## oxygen vacancy near the interface of nitridation-treated SiO₂ on the polar surfaces of 4H-SiC, 3.0 Å inside amorphous SiO₂ from interface 1 between nitrided SiO₂ and the (0001) Si face of 4H-SiC, 2-fold Si-coordinated site
HSE06 results
remark: one site in one model; shallow levels aren't counted; a lower state of another sort isn't counted
stable charge state in the p-type limit (EF at the top of the 4H-SiC valence band): 2 e
stable charge state at the CBM of 4H-SiC: 0.00 e